Calculated properties

* Al6PtNi3Ru2 [#123], Ru-site Ag, substituted fraction x = 1/8: PBEsol density of states N(E) averaged over approximately EF ± 0.4 eV 0.395 states/eV per atom
* ZnAg4Mg2Ba [#166], Ag-site Au (13-fold site), substituted fraction x = 1/16: PBEsol density of states N(E) averaged over approximately EF ± 0.4 eV 0.426 states/eV per atom
* AlB2-type YbB2, B-site C, substituted fraction x = 1/36: r2SCAN (remark: doubtful) density of states N(E) averaged over approximately EF ± 0.4 eV 3.023 states/eV per atom
* AlAg3Mg4 [#123]: HSE06 density of states N(E) averaged over approximately EF ± 0.4 eV 0.261 states/eV per atom
* AlAuY [#62]: PBEsol density of states N(E) averaged over approximately EF ± 0.4 eV 0.547 states/eV per atom
* Au [Im-3m]: BEEF-vdW density of states N(E) averaged over approximately EF ± 0.4 eV 0.270 states/eV per atom
* GaHf5Sb3 [#193], Sb-site Pb, substituted fraction x = 1/12: HSE06 density of states N(E) averaged over approximately EF ± 0.4 eV 0.320 states/eV per atom
* Rh3Nb [#221], Nb-site Ca, 25% Ca substitution: HSE06 density of states N(E) averaged over approximately EF ± 0.4 eV 0.556 states/eV per atom